DFT results

| compound | space group | system | functional | smallest HSE06 direct gap between the first and second conduction bands near the band edge (up to 5 eV) [eV] | limited density-of-states mass md for electrons with the HSE06 hybrid functional [m₀] |
|---|---|---|---|---|---|
| CaGa₂Si₂As₄ | R3̄m | carriers: electrons | hybrid DFT (HSE06) | 0.32 | 0.65 |